Crystal; Case; Method; Remark; Co 2p3/2 binding energy shift relative to the substrate peak [eV]; Co 2p3/2 CLS in the initial-state approximation, relative to the substrate peak [eV]; Co 2p3/2 final-state shift vs. the substrate line [eV]
pristine cobalt (0001) substrate; "surface Co atom (bonded to 9 Co, and to Cl and Ti of the adsorbate; 0.1 Å above the adsorbate-free surface's top heavy atom; one of 2 alike) beside the adsorbed product of the step TiCl3* → TiCl2* + Cl* (earlier: TiCl4 dissociates at its bond to Cl), 1.19 nm⁻² coverage"; r2SCAN ΔSCF on r2SCAN+rVV10 geometries; "its lab check passed, but had no case like this; the product may have lower forms; about the mean of a spin-split line"; -0.10; -0.13; 0.03